Computed values

Compound & Symmetry & Method & Remark & Bulk-to-shear modulus ratio & Longitudinal wave speed cL [km/s] & Shear wave velocity [km/s] & Average speed of sound [km/s] & θ_Debye [K] & Minimum phonon thermal conductivity [W/(m K)] \\
\hline
tetragonal ScNiRh2B & P4/mmm & r2SCAN & metallic, and in good metals electrons carry most of the heat & 2.19 & 6.32 & 3.37 & 3.76 & 477 & 1.3 \\
CrNiP2 & Pmc21 & r2SCAN & metallic, and in good metals electrons carry most of the heat & 1.34 & 6.99 & 4.28 & 4.72 & 609 & 1.6 \\